Relaxed structures from a DFT study of Se on S's site in free-standing monolayer MoSSe (Janus 2H)

They can include metastable forms and reference structures, such as a clean host or a free molecule. Learned potentials proposed many of the starting structures, and made any amorphous part.

A slab (Mo36S35Se37, charge -1, net moment 1 μB), relaxed in HSE06:
108
Lattice="19.289 0 0 -9.6445 16.7047 0 0 0 19" pbc="T T F"
Se 3.212 1.857 7.827
Se 6.429 1.856 7.81
Se 9.644 1.855 7.806
Se 12.86 1.856 7.809
Se 16.077 1.857 7.826
Se -1.606 4.638 7.826
Se 1.607 4.639 7.827
Se 4.821 4.64 7.813
Se 8.037 4.64 7.806
Se 11.252 4.64 7.806
Se 14.468 4.64 7.812
Se -3.214 7.425 7.809
Se 0 7.421 7.814
Se 3.215 7.425 7.81
Se 6.429 7.424 7.806
Se 9.644 7.424 7.805
Se 12.86 7.424 7.806
Se -4.823 10.209 7.806
Se -1.607 10.208 7.807
Se 1.607 10.208 7.807
Se 4.822 10.208 7.806
Se 8.037 10.209 7.805
Se 11.251 10.209 7.806
Se -6.43 12.994 7.81
Se -3.216 12.994 7.807
Se -0.001 12.993 7.806
Se 3.215 12.993 7.807
Se 6.429 12.993 7.809
Se 9.644 12.994 7.812
Se -8.039 15.78 7.827
Se -4.827 15.779 7.815
Se -1.609 15.777 7.808
Se 1.608 15.777 7.807
Se 4.826 15.778 7.814
Se 8.04 15.779 7.827
Se 0 1.857 7.878
Mo 3.219 -0.002 9.505
Mo 6.432 -0.001 9.492
Mo 9.644 0 9.485
Mo 12.857 -0.001 9.49
Mo 1.63 2.797 9.524
Mo 4.829 2.785 9.495
Mo 8.04 2.784 9.488
Mo 11.25 2.784 9.487
Mo 14.46 2.784 9.493
Mo 17.659 2.798 9.523
Mo -3.218 5.574 9.496
Mo -0.001 5.574 9.503
Mo 3.219 5.575 9.496
Mo 6.432 5.57 9.489
Mo 9.645 5.568 9.484
Mo 12.857 5.57 9.488
Mo -4.824 8.354 9.485
Mo -1.608 8.356 9.49
Mo 1.608 8.355 9.491
Mo 4.824 8.354 9.486
Mo 8.037 8.352 9.485
Mo 11.252 8.352 9.486
Mo -6.43 11.135 9.487
Mo -3.215 11.137 9.487
Mo 0 11.137 9.485
Mo 3.215 11.137 9.487
Mo 6.429 11.134 9.488
Mo 9.644 11.134 9.486
Mo -8.035 13.915 9.496
Mo -4.821 13.919 9.49
Mo -1.608 13.921 9.487
Mo 1.607 13.92 9.487
Mo 4.82 13.919 9.489
Mo 8.034 13.914 9.495
Mo 6.425 16.703 9.504
Mo 9.644 16.68 9.522
S 3.241 1.855 11.02
S 6.437 1.857 11.004
S 9.644 1.854 11
S 12.853 1.855 11.003
S 16.049 1.855 11.019
S 4.829 4.643 11.005
S 8.041 4.641 11
S 11.249 4.642 10.999
S 14.46 4.643 11.004
S -1.617 4.663 11.019
S 1.617 4.664 11.019
S -3.22 7.434 11.003
S -0.001 7.434 11.008
S 3.22 7.433 11.004
S 6.431 7.427 10.999
S 9.644 7.423 10.998
S 12.859 7.426 10.999
S -4.823 10.208 10.999
S -1.606 10.213 11.001
S 1.606 10.213 11.001
S 4.821 10.207 11
S 8.038 10.206 10.999
S 11.251 10.207 10.999
S -6.424 12.986 11.004
S -3.214 12.992 11.001
S -0.001 12.991 10.999
S 3.214 12.991 11.001
S 6.423 12.987 11.003
S 9.643 12.983 11.005
S -8.025 15.758 11.02
S -4.815 15.77 11.008
S -1.603 15.776 11.001
S 1.604 15.776 11
S 4.813 15.77 11.007
S 8.024 15.757 11.019
Se -0.001 1.856 11.195
